Calculated properties

At the PBEsol level, AgAuAl2O4 (silver gold aluminum oxide) in P-6m2 shows an energy of formation of -1.98 eV per atom.
According to PBEsol, RbICl6 in R-3m has an energy of formation of -0.74 eV per atom.